First-principles data

With DD-RSH-CAM with spin-orbit coupling, we obtain for CdBr in I4/mmm a calculated E_g^dir − E_g (DD-RSH-CAM) of 0.09 eV.
With DD-RSH-CAM with spin-orbit coupling, we obtain for Na5BrCl4 in I4/mmm a calculated E_g^dir − E_g (DD-RSH-CAM) of 0.00 eV.
With DD-RSH-CAM with spin-orbit coupling, we obtain for Rb2P2S6 in Immm a calculated E_g^dir − E_g (DD-RSH-CAM) of 0.02 eV.
With DD-RSH-CAM with spin-orbit coupling, we obtain for SrBNCl2 in P3m1 a calculated E_g^dir − E_g (DD-RSH-CAM) of 0.96 eV.
With DD-RSH-CAM, we obtain for BN in F-43m a calculated E_g^dir − E_g (DD-RSH-CAM) of 5.15 eV.
Calculations on CsCl-type potassium iodide with DD-RSH-CAM with spin-orbit coupling yield a calculated E_g^dir − E_g (DD-RSH-CAM) of 0.15 eV.
With DD-RSH-CAM with spin-orbit coupling, we obtain for sodium hexachlorostannate(IV) in R-3 a calculated E_g^dir − E_g (DD-RSH-CAM) of 0.00 eV.
With DD-RSH-CAM with spin-orbit coupling, we obtain for BiTlCl6 in C2 a calculated E_g^dir − E_g (DD-RSH-CAM) of 0.31 eV.
With DD-RSH-CAM with spin-orbit coupling, we obtain for Al2MgSe4 in R-3m a calculated E_g^dir − E_g (DD-RSH-CAM) of 0.00 eV.
With DD-RSH-CAM with spin-orbit coupling, we obtain for K2HfO3 in Pnma a calculated E_g^dir − E_g (DD-RSH-CAM) of 0.00 eV.
With DD-RSH-CAM with spin-orbit coupling, we obtain for ZnPb2TeO6 in Fm-3m a calculated E_g^dir − E_g (DD-RSH-CAM) of 0.57 eV.
Calculations on B1 table salt with DD-RSH-CAM yield a calculated E_g^dir − E_g (DD-RSH-CAM) of 0.00 eV.
Calculations on Cs4ICl3 in Im-3m with DD-RSH-CAM with spin-orbit coupling yield a calculated E_g^dir − E_g (DD-RSH-CAM) of 0.00 eV.
With DD-RSH-CAM, we obtain for Na5N3Cl4 in R-3m a calculated E_g^dir − E_g (DD-RSH-CAM) of 0.00 eV.
With DD-RSH-CAM, we obtain for Na9N3Cl8 in C2/m a calculated E_g^dir − E_g (DD-RSH-CAM) of 0.51 eV.
With DD-RSH-CAM with spin-orbit coupling, we obtain for GaMgCl3 in R-3 a calculated E_g^dir − E_g (DD-RSH-CAM) of 0.13 eV.
With DD-RSH-CAM with spin-orbit coupling, we obtain for CdZnSeS in P3m1 a calculated E_g^dir − E_g (DD-RSH-CAM) of 0.00 eV.
Calculations on α-MgCl2 in R-3m with DD-RSH-CAM yield a calculated E_g^dir − E_g (DD-RSH-CAM) of 0.00 eV.
With DD-RSH-CAM with spin-orbit coupling, we obtain for Tl2C2O5 in C2/c a calculated E_g^dir − E_g (DD-RSH-CAM) of 0.26 eV.
With DD-RSH-CAM with spin-orbit coupling, we obtain for copper iodide in F-43m a calculated E_g^dir − E_g (DD-RSH-CAM) of 0.00 eV.
Calculations on Cd2PbBr6 in R-3m with DD-RSH-CAM with spin-orbit coupling yield a calculated E_g^dir − E_g (DD-RSH-CAM) of 0.09 eV.
With DD-RSH-CAM with spin-orbit coupling, we obtain for rhombohedral cesium germanium trichloride in R3m a calculated E_g^dir − E_g (DD-RSH-CAM) of 0.00 eV.
Calculations on Na7B3N3Cl7 in Pmm2 with DD-RSH-CAM yield a calculated E_g^dir − E_g (DD-RSH-CAM) of 0.00 eV.
Calculations on CdNa2Cl4 in Pbam with DD-RSH-CAM with spin-orbit coupling yield a calculated E_g^dir − E_g (DD-RSH-CAM) of 0.03 eV.